First-principles data

According to PBE, hexagonal AlB2N3 (P63mc, no. 186) has a theoretical minimum vertical band gap of 5.018 eV.
According to MACE-MPA-0 (machine-learned potential), orthorhombic Ni9Fe2Mn (Cmmm, no. 65) (+1.6% biaxial strain in (001), no Poisson relaxation) has an E_strained − E_unstrained of 7.723 meV/atom and a mean in-plane stress σ_∥ (positive = tensile) of 6.576 GPa.